DFT results

- ZrFe₆Sn₆ (P6/mmm, no. 191): r²SCAN shear modulus 67 GPa, Young's modulus 168 GPa
- AuSc₁₆Mo₇O₄₈ (Fmmm, no. 69), (010) facet: r²SCAN surface formation energy 0.90 J/m²
- Ba5Sc6O14 (Cmc21): DD-r2SCANH with spin-orbit coupling minimum direct energy gap less the fundamental gap with the dielectric-dependent hybrid DD-r²SCANH 0.01 eV
- Sr2Hf3O8 (C2/m): r2SCAN+rVV10 formation energy per atom -3.66 eV/atom
- Gd₃MgN (Pm3̄m, no. 221): r2SCAN+rVV10 mean atomic volume 23.7 Å^3/atom
- Ti3SnO8 (P2/m): HSE06 magnetic moment 0.00 Bohr magnetons per atom
- TiMo₇S₁₆ (Cm, no. 8): r2SCAN+D4 mean atomic volume 18.1 Å^3/atom
- SnS2 (Fd-3m), P on S's site: r2SCAN, against HSE06's band edges peak emission energy Eem of the defect 0.82 eV, classical capture barrier 0.43 eV
- RbAlI3 (P21/c), (001) surface: r2SCAN+rVV10 surface formation energy 0.18 J/m²
- Sc₂Zn₃Si (Pmc2₁, no. 26): r²SCAN magnetic moment 0.00 Bohr magnetons per atom
- ZnCoFe₄O₈ (F4̄3m, no. 216): r²SCAN bulk elastic modulus 182 GPa
- HfSe₅ (Cmcm, no. 63): r2SCAN+rVV10 energy of exfoliation 16.9 meV Å⁻², IP of the freestanding monolayer 5.121 eV, isolated-layer net areal moment density m/A 0 μB per nm², calculated band gap shift of the free-standing single layer relative to the bulk 0.00 eV, vacuum level offset ΔE_vac between the two sides of an isolated layer 0.00 eV
- Cu₃NiO₆ (Cmmm, no. 65): r²SCAN formation energy per atom -0.64 eV/atom
- GaSiSe (R3̄m, no. 166): GGA-PBEsol bulk elastic modulus 28 GPa
- Zr₅Pb₂C₃ (R3̄m, no. 166): r²SCAN elongation ratio of the Wulff shape 1.03, flatness of the Wulff construction 1, dominant facet family's share of the equilibrium crystal shape (ECS) area 37 %, Wulff-shape surface energy Σγ_hkl A_hkl/ΣA_hkl 1.653 J/m², formation energy of a 5 nm nanoparticle -0.621 eV/atom, Wulff crystal sphericity 0.92
- Sc₃BO₆ (Pnma, no. 62), (011) facet: r²SCAN surface formation energy 1.48 J/m²
- Ba₂CuHgO₄ (P4/mmm, no. 123), (110) facet: r²SCAN (remark: may be polar) surface formation energy 1.11 J/m²
- Ba3Ho2O6 (I4/mmm): r²SCAN electronic dielectric permittivity εel (r2SCAN meta-GGA) 3.87
- CrB-type ZrAl, (100) facet: r²SCAN surface formation energy 1.88 J/m²
- Sb₈Se₃S₉ (P1̄, no. 2), Cu at an interstitial site: the study of a defect (r2SCAN+rVV10, against HSE06's band edges) defect formation energy for a midgap Fermi level, minimized over the allowed atomic chemical potentials 0.29 eV, ΔEf of the interstitial (EF at mid-gap, μ of the pure element) 0.04 eV
- Ag₂ZnSnTe₄ (I4̄, no. 82), (213) facet: r²SCAN (remark: may be polar) surface formation energy 0.36 J/m²
- Mg7Hg8NiO16 (C2/m): r2SCANh (remark: the magnetic order is undecided) magnetic moment 0.06 Bohr magnetons per atom
- CaRh₃Si₂ (Imma, no. 74), (010) facet: r²SCAN surface formation energy 1.83 J/m²
- Zn₂TeS (I4̄2d, no. 122), (102) facet: RPBE ΔE_H (RPBE) 1.56 eV